Computed values

We ran r²SCAN+rVV10 on MnP-type platinum monogermanide [Pnma, No. 62] and found that its incompressibility is 169 GPa. We ran r2SCAN meta-GGA on ordered CaZr₀.₅Ti₀.₅GeO₅ [P1̄, No. 2] and found that its magnetic moment per atom is 0.00 μB per atom. When Co₃Sn₇ [Im3̄m, No. 229] is calculated with r2SCAN meta-GGA, the ΔHf is 0.12 eV per atom. When manganese orthogermanate [Fd3̄m, No. 227] (temperature: 300) is calculated with r²SCAN+U (remark: without scattering by spins), the r2SCAN+U Boltzmann-transport lattice thermal conductivity κl along the highest-κ direction at 300 K is 11.80 W m-1 K-1, the average κL at 300 K without isotope scattering (r2SCAN+U, phonon BTE) is 11.86 W m-1 K-1, the lattice thermal conductivity along the a axis at 300 K from the Boltzmann transport equation with r2SCAN+U is 11.80 W m-1 K-1, the lattice thermal conductivity along the b axis at 300 K (BTE, r2SCAN+U) is 11.80 W m-1 K-1 and the c-axis lattice thermal conductivity at 300 K from the Boltzmann transport equation with r2SCAN+U is 11.80 W m-1 K-1. When Tl₂Te₃O₇ [P1̄, No. 2] is calculated with r2SCAN meta-GGA, the ΔHf is -1.04 eV per atom. We ran r²SCAN+U with independent particles and r²SCAN+U's gap, where absorption reaches 1 per μm on murdochite-type Ni₆MnO₈ (gap: own, wavelength: 589, thickness: 200) (remark: by direct transitions alone, 0.39 eV above the indirect gap) and found that its E(α = 1 μm⁻¹) is 2.75 eV. We ran r2SCAN meta-GGA on a (0001) slab of LiAsTeO₆ [P3̄1c, No. 163] and found that its surface energy is 0.26 J m-2. When Cu2SiSe3 [Cc] is calculated with AMSET without the carriers' screening of phonons (r²SCAN's bands fitted to HSE06's, with spin-orbit coupling), the AMSET-predicted Seebeck coefficient α at 900 K for 10¹⁹ cm⁻³ electron doping is -242 μV K⁻¹, the Fröhlich scattering rate for electrons in the pristine material at 900 K is 41.4 per ps, the POP share of the total electron scattering rate at 900 K (pure crystal) is 80 % and the σ (AMSET, ne = 10¹⁹ cm⁻³, T = 900 K) is 118 S/cm. When lithium hexaboride [Pm3̄m, No. 221] is calculated with r2SCAN meta-GGA, the photon-energy span of the optically clear window above the lowest-lying plasmon mode is 1.49 eV, the photon-energy span of the hyperbolic band is 0.00 eV, the chroma √(a*² + b*²) is 90, the L* colour parameter is 70, the a* value is 38 and the color coordinate b* is 81. When CdAlSbSe [Pmn21] is calculated with G0W0 from r²SCAN, the calculated Eg,dir − Eg (G0W0, no excitonic effects) is 0.00 eV. When InGaO2 [R-3m] is calculated with r2SCAN meta-GGA, the incompressibility is 156 GPa. We ran Boltzmann equation in r²SCAN on Rb2TeO3 [P-3] and found that its average frequency-normalised phonon linewidth at 300 K (Boltzmann transport, r2SCAN) is 18.58 %. When ScO2 [C2/m] is calculated with DD-RSH-CAM, the offset of the lowest direct gap above the band gap calculated with DD-RSH-CAM is 0.16 eV. When BaSr3Ti4O12 [I4mm] is calculated with r²SCANh, the mean atomic volume is 12.1 Å³/atom. When potassium tetrathiophosphate [Pnma, No. 62] is calculated with r2SCAN meta-GGA, the ΔHf is -1.19 eV per atom. We ran r2SCAN meta-GGA on Ti₆Sn₂P [P6̄2m, No. 189] and found that its mass per unit volume is 5.86 g/cm^3, its E_compound − E_competing phases is -26 meV per atom, its E_coh is 4.87 eV per atom and its Fermi-level density of states is 0.66 per eV per atom. When lithium yttrium tungstate [P2/c, No. 13] is calculated with Boltzmann equation in the hybrid HSE06, the relative coherence contribution to the lattice thermal conductivity at 300 K (HSE06) is 20.4 %, the HSE06 Boltzmann-transport lattice thermal conductivity anisotropy (highest/lowest direction) at 300 K is 2.02, the lowest directional lattice thermal conductivity at 300 K from the Boltzmann transport equation with HSE06 is 1.46 W m-1 K-1, the mode-averaged phonon linewidth normalized by frequency at 300 K with the HSE06 hybrid functional is 3.7 % and the average κL at 300 K (HSE06, BTE) is 2.18 W m-1 K-1. When Ti6Si2B [P-62m] is calculated with phonons alone in r²SCAN, at 300 K, the electron mean free path at 300 K is 6.6 nm and the intrinsic (phonon-limited) resistivity ρ at 300 K is 27.88 μΩ cm. When hafnium silicate [I4₁/amd, No. 141] is calculated with DFT (PBEsol), the high-frequency relative permittivity is 4.00, the frequency of the lowest Γ-point optical mode is 135 1/cm and the highest Γ-point phonon frequency including LO–TO splitting is 1084 1/cm. Measurements on HfSiO4 (phase not stated) find an electronic permittivity of 3.8. We ran r²SCAN+rVV10 on the (021) surface of GaSbS3 [Cmc21] (remark: perhaps lowered by a distortion) and found that its surface energy is 0.24 J m-2. We ran r2SCAN meta-GGA on a (100) slab of Hg₂BeTe₃ [Imm2, No. 44] and found that its surface energy is 0.17 J m-2. When Zn₂Ge₃O₈ [P4₃32, No. 212] is calculated with r²SCAN with the gap of HSE06, with independent particles, the largest principal value of the long-wavelength refractive index n∞ is 1.85 and the Wemple–DiDomenico oscillator energy is 11.0 eV. We ran Eliashberg theory (on r²SCAN's linear response, with PBEsol's spin-orbit correction) on 1T-rhodium ditelluride and found that its Sommerfeld constant from r2SCAN with any spin-orbit coupling correction included is 7.04 mJ/(mol K²), its anisotropic Eliashberg Tc (r2SCAN, with any spin-orbit correction) is 3.0 K, its electron-phonon coupling constant λ is 0.74, its r2SCAN superconducting transition temperature from isotropic Eliashberg theory including any spin-orbit correction is 2.9 K, its superconducting gap variation across the Fermi surface (r2SCAN, SOC-corrected where applicable) is 38 % and its clean-limit London penetration depth (r2SCAN, with any spin-orbit correction) is 56 nm. We ran r²SCAN+U on Li₂Mn₃P₉O₂₈ [P1̄, No. 2] and found that its mass per unit volume is 3.15 g/cm^3 and its E_compound − E_competing phases is 29 meV per atom. When ordered Hf₀.₅Ti₀.₅O₂ [P2₁2₁2, No. 18] (temperature: 300, mass of: Ti, mass: 148.6) is calculated with Boltzmann equation in r²SCAN, with Ti's mass set to 148.6, the share of κ_lat due to interband phonon tunnelling at 300 K (r2SCAN, Boltzmann equation, mass substitution on one element) is 9.00 %, the Γ_4ph/Γ_total of heat-carrying phonons at 300 K (r2SCAN, BTE, mass of one element changed) is 10.0 %, the Λ50 at 300 K (phonon BTE, r2SCAN, mass of one element changed) is 21.9 nm, the a-axis lattice thermal conductivity κ_lat at 300 K with mass substitution on one element (r2SCAN, phonon BTE) is 5.22 W m-1 K-1, the b-direction κph at 300 K from the Peierls–Boltzmann equation at the r²SCAN level, with one element assigned a different atomic mass is 5.56 W m-1 K-1 and the lattice thermal conductivity along the c axis at 300 K (BTE, r2SCAN, one element's mass modified) is 3.64 W m-1 K-1. We ran r2SCAN meta-GGA on BeSiBiP [Cc, No. 9] and found that its incompressibility is 72 GPa. We ran r2SCAN meta-GGA on the (001) surface of BaMg5Ga3 [Cmcm] (remark: perhaps lowered by a distortion) and found that its surface energy is 0.78 J m-2. When a (211) slab of dizirconium silicide [I4/mcm, No. 140] is calculated with r2SCAN meta-GGA, the work function is 4.00 eV. When Li2SrSiO4 [I-42m] (temperature: 300, mass of: Sr, mass: 40.1) is calculated with Boltzmann equation in r²SCAN, with Sr's mass set to 40.1, the r2SCAN Boltzmann-transport lattice thermal conductivity κ_lat at 300 K, averaged over x, y and z, with the mass of one element artificially changed is 6.69 W m-1 K-1, the largest principal value of the r2SCAN BTE lattice thermal conductivity tensor at 300 K with the mass of one element artificially altered is 7.33 W m-1 K-1, the κ_lat along the lowest-conductivity axis (T = 300 K, BTE, r²SCAN, mass of one atomic species changed) is 5.40 W m-1 K-1, the κL,max/κL,min at 300 K (r²SCAN, BTE, mass of one element modified) is 1.36, the isotopically pure average lattice thermal conductivity at 300 K (r2SCAN, BTE, one element's mass changed) is 6.74 W m-1 K-1 and the average phonon linewidth-to-frequency ratio at 300 K from the r2SCAN Boltzmann transport equation with the mass of one element modified is 2.26 %. We ran r2SCAN meta-GGA on Sr₂Al₂O₅ [Pbca, No. 61] and found that its G-modulus is 51 GPa and its elastic modulus is 129 GPa. When SrCa₂O₃ [P3̄m1, No. 164] (temperature: 300, grain: 20, mass of: Sr, mass: 40.1) is calculated with Boltzmann equation in r²SCAN, with Sr's mass set to 40.1, the r2SCAN Boltzmann-transport lattice thermal conductivity κ_lat at 300 K, averaged over x, y and z, with the mass of one element artificially changed is 14.85 W m-1 K-1, the largest principal value of the r2SCAN BTE lattice thermal conductivity tensor at 300 K with the mass of one element artificially altered is 16.49 W m-1 K-1, the κ_lat along the lowest-conductivity axis (T = 300 K, BTE, r²SCAN, mass of one atomic species changed) is 14.03 W m-1 K-1, the κL,max/κL,min at 300 K (r²SCAN, BTE, mass of one element modified) is 1.18, the isotopically pure average lattice thermal conductivity at 300 K (r2SCAN, BTE, one element's mass changed) is 15.14 W m-1 K-1 and the average phonon linewidth-to-frequency ratio at 300 K from the r2SCAN Boltzmann transport equation with the mass of one element modified is 1.84 %. When Pt5Ag7 [P-3m1] is calculated with r2SCAN meta-GGA, the intermediate-to-maximum principal plasma frequency ratio is 1, the solar absorptance αs (flat surface) is 29 %, the visible light transmittance of a film 10 nm thick is 31 %, the negative of the ratio of the real to the imaginary part of the permittivity at 633 nm is 0.74, the reflectance at 633 nm is 67 % and the 633 nm reflectivity contrast between light polarizations is 0 points.